Computed values

| crystal | space group | system | theory | remark | result |
|---|---|---|---|---|---|
| alpha-quartz SiO2 | P3221 | vacancy of O next to a vacancy of O, charge 0 | r²SCAN | such values missed their lab check | initial-state O 1s binding-energy shift from the perfect crystal (one atom 3.3 Å from the defect's centre) 0.01 eV; initial-state O 1s binding-energy shift from the perfect crystal (one atom 3.4 Å from the defect's centre) 0.02 eV; initial-state O 1s binding-energy shift from the perfect crystal (mean over 2 atoms 3.5 Å from the defect's centre) -0.03 eV; initial-state O 1s binding-energy shift from the perfect crystal (one atom 3.7 Å from the defect's centre) 0.07 eV; initial-state O 1s binding-energy shift from the perfect crystal (one atom 4.3 Å from the defect's centre) -0.06 eV; initial-state O 1s binding-energy shift from the perfect crystal (one atom 5.2 Å from the defect's centre) -0.10 eV |
| monoclinic ZrO2 | P21/c | F on O's site next to Ge on Zr's site, charge -1, on the O site with 3 Zr at 2.05 to 2.16 Å | r²SCAN | such values missed their lab check | initial-state O 1s binding-energy shift from the perfect crystal (one atom 5.0 Å from the defect's centre, the lower in value of 2 sorts there) -0.31 eV; initial-state O 1s binding-energy shift from the perfect crystal (one atom 5.0 Å from the defect's centre, the higher in value of 2 sorts there) -0.25 eV |
| ordered Hf0.5Zr0.5O2 | Pc | F-Al pair (F_O–Al_Zr), polar orthorhombic, layer-by-layer Hf/Zr ordering on (001), defect charge 0, O site (nearest neighbors: 2 Zr at 2.04–2.16 Å, 1 Hf at 2.13 Å) | r²SCAN | such values missed their lab check | initial-state O 1s binding-energy shift from the perfect crystal (one atom 2.0 Å from the defect's centre) -0.19 eV; initial-state O 1s binding-energy shift from the perfect crystal (one atom 2.2 Å from the defect's centre) -0.19 eV; initial-state O 1s binding-energy shift from the perfect crystal (one atom 2.3 Å from the defect's centre) -0.30 eV; initial-state O 1s binding-energy shift from the perfect crystal (one atom 2.5 Å from the defect's centre) -0.36 eV; initial-state O 1s binding-energy shift from the perfect crystal (one atom 2.7 Å from the defect's centre) -0.63 eV; initial-state O 1s binding-energy shift from the perfect crystal (one atom 2.9 Å from the defect's centre, the lower in value of 2 sorts there) -0.05 eV |
| corundum (Al2O3) | - | As incorporated on the O sublattice, in the q = +1 charge state | r²SCAN | such values missed their lab check | initial-state O 1s binding-energy shift from the perfect crystal (one atom 3.0 Å from the defect's centre, the 2nd highest in value of 3 sorts there) 0.51 eV; initial-state O 1s binding-energy shift from the perfect crystal (one atom 3.0 Å from the defect's centre, the highest in value of 3 sorts there) 0.66 eV; initial-state O 1s binding-energy shift from the perfect crystal (one atom 3.3 Å from the defect's centre) 0.93 eV; initial-state O 1s binding-energy shift from the perfect crystal (one atom 4.4 Å from the defect's centre) 0.89 eV |
| monoclinic HfO2 | P21/c | S-F pair (S_O–F_O), charge state +1, at the O site coordinated by 3 Hf at 2.04–2.14 Å | r²SCAN | such values missed their lab check | initial-state O 1s binding-energy shift from the perfect crystal (one atom 3.6 Å from the defect's centre, the lower in value of 2 sorts there) -0.03 eV; initial-state O 1s binding-energy shift from the perfect crystal (one atom 3.6 Å from the defect's centre, the higher in value of 2 sorts there) 0.20 eV; initial-state O 1s binding-energy shift from the perfect crystal (one atom 3.7 Å from the defect's centre, the lower in value of 2 sorts there) 0.19 eV; initial-state O 1s binding-energy shift from the perfect crystal (one atom 3.7 Å from the defect's centre, the higher in value of 2 sorts there) 0.52 eV; initial-state O 1s binding-energy shift from the perfect crystal (one atom 3.9 Å from the defect's centre) 0.22 eV; initial-state O 1s binding-energy shift from the perfect crystal (one atom 4.4 Å from the defect's centre) 0.37 eV |
| ZnGaInO4 | P2/m | vacancy-Sn pair (V_Ga–Sn_Ga), row-ordered Ga/Zn, charge state -2 | r²SCAN | such values missed their lab check | initial-state O 1s binding-energy shift from the perfect crystal (one atom 1.4 Å from the defect's centre) -1.13 eV; initial-state O 1s binding-energy shift from the perfect crystal (one atom 1.8 Å from the defect's centre) -0.88 eV; initial-state O 1s binding-energy shift from the perfect crystal (mean over 2 atoms 2.9 Å from the defect's centre, the lower in value of 2 sorts there) -1.84 eV; initial-state O 1s binding-energy shift from the perfect crystal (mean over 2 atoms 2.9 Å from the defect's centre, the higher in value of 2 sorts there) -0.46 eV; initial-state O 1s binding-energy shift from the perfect crystal (one atom 3.4 Å from the defect's centre, the lower in value of 2 sorts there) -1.65 eV; initial-state O 1s binding-energy shift from the perfect crystal (one atom 3.4 Å from the defect's centre, the higher in value of 2 sorts there) -0.38 eV |
| HfSiO4 | I41/amd | vacancy of Hf, charge -2 | r²SCAN | such values missed their lab check | initial-state O 1s binding-energy shift from the perfect crystal (one atom 1.9 Å from the defect's centre) 1.56 eV; initial-state O 1s binding-energy shift from the perfect crystal (mean over 2 atoms 2.2 Å from the defect's centre, the lower in value of 2 sorts there) -2.00 eV; initial-state O 1s binding-energy shift from the perfect crystal (one atom 2.2 Å from the defect's centre, the higher in value of 2 sorts there) -1.77 eV; initial-state O 1s binding-energy shift from the perfect crystal (one atom 2.3 Å from the defect's centre) 2.05 eV; initial-state O 1s binding-energy shift from the perfect crystal (one atom 2.4 Å from the defect's centre) -1.38 eV; initial-state O 1s binding-energy shift from the perfect crystal (one atom 2.5 Å from the defect's centre) -1.80 eV |
| wurtzite ZnO | P63mc | S-Ag pair (S_O–Ag_Zn), in the q = +3 charge state | r²SCAN | such values missed their lab check | initial-state O 1s binding-energy shift from the perfect crystal (one atom 2.2 Å from the defect's centre) 3.07 eV; initial-state O 1s binding-energy shift from the perfect crystal (one atom 2.3 Å from the defect's centre) 2.94 eV; initial-state O 1s binding-energy shift from the perfect crystal (one atom 2.7 Å from the defect's centre) 0.36 eV; initial-state O 1s binding-energy shift from the perfect crystal (one atom 3.1 Å from the defect's centre) 1.40 eV; initial-state O 1s binding-energy shift from the perfect crystal (one atom 3.4 Å from the defect's centre) 1.56 eV; initial-state O 1s binding-energy shift from the perfect crystal (one atom 3.9 Å from the defect's centre) 1.29 eV |